Si(110) with each top-layer Si atom bearing one H, reaction Si-H* + MoO2Cl2 → Si-MoO2Cl* + HCl (ligand exchange on a hydrogen-ended surface), 1.25 nm² slab cell by r2SCAN+rVV10 (remark: not checked against measurements) -> E$_{ads}$ of the unreacted molecule (negative = bound) -0.34 eV, reaction energy after desorption of the gaseous product, relative to the separated reactants 0.81 eV, reaction energy ΔE, separated reactants → adsorbed products (before desorption) 0.63 eV, E$_{des}$ of the gaseous product 0.18 eV
otherwise H-covered Si(001)-2×1, reaction SiH4(g) → SiH3* + H* (dissociative adsorption; SiH3 goes to the Ge atom and H to the Si atom) at the two atoms of one dimer (bare Si and bare Ge), 2.36 nm² cell by ωB97M-V//r2SCAN+rVV10 (remark: not checked against measurements) -> E$_{ads}$ of the unreacted molecule (negative = bound) -0.43 eV, E$_{rxn}$ (product vs. separated reactants) -2.23 eV
hydroxylated α-cristobalite SiO$_{2}$(101) (4.9 OH/nm², single silanols), etch step (*O)3SiH + HF(g) → (*O)3SiF + H2(g) (HF replacing H), periodic slab with a lateral area of 1.63 nm² by RPBE//r2SCAN+rVV10 (remark: not checked against measurements) -> adsorption energy ΔE$_{ads}$ of the unreacted species (more negative = more strongly bound) -0.39 eV, relative energy of the separated products (separated reactants = 0) -1.23 eV, energy of the adsorbed products relative to the separated reactants -1.20 eV, desorption energy of the gas-phase product -0.03 eV
bilayer-stepped 4H-SiC(0001), otherwise H-saturated, reaction C2H4(g) → C2H4* (addition to dangling bonds; one C atom bonds to each site) at two neighbouring atoms of a step's edge (bare C and bare C), 2.62 nm² slab cell by ωB97M-V//r2SCAN+rVV10 (remark: not checked against measurements) -> E$_{ads}$ of the unreacted molecule (negative = bound) -0.30 eV, E$_{rxn}$ (product vs. separated reactants) -3.55 eV
β-Si3N4(0001) with 6.0 NH2 and 6.0 NH per nm², etch step (*N)Si(OH)3 + HCOOH(g) → *NH + Si(OCHO)(OH)3(g) (HCOOH breaking the last Si-N back bond; once the site has reacted with 2 H2O), 1.50 nm² cell by rev-vdW-DF2//r2SCAN+rVV10 (remark: not checked against measurements) -> adsorption energy E$_{ads}$ prior to reaction, with negative values for exothermic adsorption -0.86 eV, ΔE$_{r}$ from isolated reactants to desorbed products 0.01 eV, reaction energy before product desorption, relative to the separated reactants -1.13 eV, desorption energy (E$_{des}$) of the gas-phase product 1.14 eV
Ge(100)-(2×1), with one H on each dimer atom, etch step (*Ge)2(*GeH)GeH + HCl(g) → (*Ge)2GeHCl + *GeH2 (HCl breaking the Ge-Ge dimer bond), 1.28 nm² cell by r2SCAN+rVV10 (remark: not checked against measurements) -> adsorption energy ΔE$_{ads}$ of the unreacted species (more negative = more strongly bound) -0.16 eV, energy of reaction (infinitely separated reactants to product) -0.57 eV